| Compound | System | Theory | Remark | Result |
|---|---|---|---|---|
| a free-standing (110) film of 6 cation layers cut from tetragonal (P42/nmc) ZrO2 | indexed on a 3.6 × 3.6 × 5.2 Å cell, with 1 HF taken up on each face per 26 Å² cell | HSE06 on r2SCAN+rVV10 geometries | not checked against measurements; it may have no barrier to the lower form; only metastable | E_surf (mean of both faces, relative to the crystal and free HF at 0 K) 0.49 J m-2; total energy referenced to the bulk monoclinic (P21/c) crystal and isolated HF molecules at T = 0 K 230.5 meV per cation; binding energy per adsorbed HF relative to the pristine film (negative for favorable binding) -2.136 eV |
| unsupported 8-cation-layer Hf0.5Zr0.5O2 (011) slab cleaved from the monoclinic P21/c phase | Hf/Zr/Hf/Zr plane sequence, 3 substitutional NH on O sites per side per 38 Å² cell | one-shot HSE06 on r2SCAN+rVV10 orbitals and geometries | not checked against measurements | E_surf (mean of both faces, relative to the crystal and free NH3 and H2O at 0 K) 2.70 J m-2; E_rel w.r.t. bulk monoclinic P21/c, NH3(g) and H2O(g) at 0 K 793.0 meV per cation; energy of reaction of the bare film with NH3 to release H2O, per O replaced by NH (exothermic if negative) 0.905 eV |
| freestanding polar orthorhombic (Pmn2_1) HfO2 (110) slab with 5 cation layers | orientation given for a 3.4 × 5.1 × 3.8 Å bulk cell, top and bottom each with 2 × (O exchanged for 2 F) per 47 Å² | r2SCAN+rVV10 | not checked against measurements | E_surf (mean of both faces, relative to the crystal and free HF and H2O at 0 K) -0.02 J m-2; E_rel w.r.t. bulk monoclinic P21/c, HF(g) and H2O(g) at 0 K 103.6 meV per cation; parent-crystal ΔE vs. bulk monoclinic (P21/c) 109.9 meV per cation; substitution energy per O replaced with 2 F, relative to the clean slab, with HF as reactant and H2O as by-product (negative if exothermic) -2.447 eV; magnitude of the vacuum-level offset between the two faces 0.00 eV; ionization potential change ΔI compared with the bare slab (bulk valence band top to vacuum level, both faces averaged) 1.48 eV |